DFT results

With PBEsol+DMFT, we obtain for LaCuF6 (R-3m) (on the lattice of AcCuF6) a largest lasting moment of a d shell in the paramagnet of 1.790 μB and a largest instantaneous moment of a d shell of 1.839 μB.